Crystal	Space group	Method	Average volume per atom [Å^3/atom]
HfZrCr2Mo2	Imm2	HSE06	16.3
ordered Al0.75Ga0.25P0.5Sb0.5	C2	r2SCAN	24.5